Computed values

formula & method & result \\
\hline
film of hexagonal NbB2(0001) on trigonal La2O2Se(0001) & r²SCAN+rVV10 & minimum interfacial distance 2.15 Å; interfacial dipole 2.42 eV \\
film of trigonal Ti2O(0001) on rhombohedral YOF(0001) & r²SCAN+rVV10 & minimum interfacial distance 2.10 Å; interfacial dipole 2.33 eV \\
film of orthorhombic Gd3NbO7(100) on rhombohedral LaSb5O12(10-14) & r²SCAN+rVV10 & minimum interfacial distance 1.93 Å \\
film of bcc Ta(110) on rhombohedral CaGa2As2(11-20), coincidence cell 2 & r²SCAN+rVV10 & minimum interfacial distance 2.55 Å; interfacial dipole 1.33 eV \\
film of 1T'-MoTe2(001) on ferroelectric orthorhombic HfO2(110) & r²SCAN+rVV10 & minimum interfacial distance 3.00 Å; interfacial dipole -0.171 eV \\
film of L10 MnPt(101) on orthorhombic AlInN2(010) [wurtzite (10-10)] & r²SCAN+rVV10 & minimum interfacial distance 2.00 Å; interfacial dipole 0.577 eV \\
film of cubic ScAl3(110) on rhombohedral BaSiF6(11-20) & r²SCAN+rVV10 & minimum interfacial distance 2.27 Å; interfacial dipole 0.630 eV \\
film of bcc Mo(110) on layered antiperovskite Na4OI2(001), coincidence cell 2 & r²SCAN+rVV10 & minimum interfacial distance 3.11 Å; interfacial dipole 1.97 eV \\
film of D0a TaNi3(100) on xenotime TbPO4(110) & r²SCAN+rVV10 & minimum interfacial distance 2.06 Å; interfacial dipole 0.848 eV \\
Fm-3m Pt(111) on R-3m TlBiS2(0001) & r²SCAN+rVV10 & minimum interfacial distance 2.71 Å; interfacial dipole 1.96 eV \\
film of chalcopyrite MgGeP2(100) on cubic AlP(100), coincidence cell 2 & r²SCAN+rVV10 & minimum interfacial distance 2.35 Å \\
Cmmm Ta5B6(010) on Pm-3m VIr3(110) & r²SCAN+rVV10 & minimum interfacial distance 1.91 Å \\
film of A15 Nb3Te(100) on orthorhombic GeSe(001) & r²SCAN+rVV10 & minimum interfacial distance 2.49 Å; interfacial dipole -0.504 eV \\
film of orthorhombic HfSi2(010) on orthorhombic AlGaN2(010) [wurtzite (10-10)] & r²SCAN+rVV10 & minimum interfacial distance 1.84 Å; interfacial dipole 1.66 eV \\
film of D03 LaMg3(111) on bcc W(111), coincidence cell 3 & r²SCAN+rVV10 & minimum interfacial distance 2.99 Å \\
film of tetragonal Ti5Se4(100) on zinc-blende ZnTe(110) & r²SCAN+rVV10 & minimum interfacial distance 2.66 Å; interfacial dipole -0.863 eV \\